## TiMoN in I41md, (110) surface, 4.4 Å film
r2SCAN+D3(BJ) results
work function Φ: 3.6 eV